{"formula": "Zr5Pb3Si", "sg": "P63/mcm", "xc": "r2SCAN meta-GGA", "mean atomic volume [Å3/atom]": 22}
{"formula": "AlSe", "sg": "P63/mmc, #194", "xc": "r2SCAN+rVV10", "largest principal value of the r2SCAN BTE lattice thermal conductivity tensor at room temperature [W m⁻¹ K⁻¹]": 35.19}